Simulation summary

crystal & space group & functional & result \\
\hline
orthorhombic Co₆CuGa₅ & Immm, no. 71 & r²SCAN & 4p-projected electron count per Ga site in the occupied bands 2.4; Ga 4p-band center vs. EF (occupied states) -4.40 eV \\
orthorhombic Cs₆Po₂Se & Immm, no. 71 & r2SCAN+rVV10 & effective electron mass in the b direction 0.31 m_0; electron effective mass along a 0.31 m_0; electron effective mass along c 0.32 m_0 \\
rhombohedral barium hexafluorostannate & R3̄m, no. 166 & r²SCAN & shear modulus G 25.0 GPa; Young's modulus (Y) 65.4 GPa; negative ratio of transverse to axial strain 0.31; theoretical density 5.08 g/cm³; B 56.6 GPa; universal elastic anisotropy index 0.67 \\
monoclinic Sc₂Mn₄Al₃C₃ & C2/c, no. 15 & r²SCAN & shortest Mn–C bond length 1.96 angstrom; shortest Sc–C bond length 2.27 angstrom; minimum Al–Al interatomic distance 2.61 angstrom \\
C10H12Br8MnN6 & P-1 & r2SCAN+rVV10 & average net Bader charge per Mn atom 1.27 e; average net Bader charge per C atom 0.45 e; average net Bader charge per N atom -1.31 e; average net Bader charge per H atom 0.42 e; average net Bader charge per Br atom -0.37 e \\
orthorhombic RbAgAc₂F₈ & Pmmm, no. 47 & r²SCAN & 5f-projected electron count per Ac site in the occupied bands 0.4; mean energy of the filled actinium 5f states measured from the valence band edge -3.05 eV; 2p-projected electron count per F site in the occupied bands 5.5; mean energy of the filled fluorine 2p states measured from the valence band edge -2.96 eV \\
monoclinic Mn₂P₄O₁₃ & P2₁/c, no. 14 & r2SCAN+U & me* 34.00 m_0 \\
hexagonal BaNi₃Au₂ & P6/mmm, no. 191 & r²SCAN & free-carrier plasma frequency 3.85 eV; √⟨v_F²⟩ 3.80 ×10⁵ m/s; product of resistivity and mean free path 16.5 ×10⁻¹⁶ Ω m²; smallest intraband plasma frequency 3.18 eV; plasma frequency along the direction where it is highest 4.93 eV; product of bulk resistivity and mean free path (ρ0λ) along the optimal axis 11.1 ×10⁻¹⁶ Ω m² \\